First-principles data

Q: What does r2SCAN give for an In atom (neighbours O at 2.10, 2.12, 2.16, 2.18 and 2.26 Å; nearest metal Zn at 2.88 Å; 2.52 Å from the defect) at an O vacancy (charge +1; the missing O was bonded to 3 In; nearest metals In at 2.1 Å, In at 2.3 Å, In at 2.5 Å, Ga at 3.2 Å and Zn at 3.6 Å) in a-InGaZnO4 (low density, 4.75 g/cc) (remark: a learned potential made the glass; it may ionize in a larger cell; this form is never the stable one in HSE06)?
A: The s-projected atomic spin population (PAW sphere) is 0.023 electrons, the p-orbital spin population in the atom's PAW sphere is 0.005 electrons and the d-projected spin population within the atomic PAW sphere is 0.002 electrons.